{"formula": "francium vanadium telluride FrVTe2", "sg": "C2/c", "case": "(001) face, 5.6 Å film", "xc": "r2SCAN meta-GGA", "largest spin moment on one atom [μB]": 2.190}